DFT results

ordered Ga0.5Al0.5As [No. 21], neutral point defect Cu_{i}, 24-atom supercell, referenced to the pure elements
functional: PBEsol+D3(BJ)
remark: doubtful: it includes the strain energy of another functional's geometry
E_form: 1.5 eV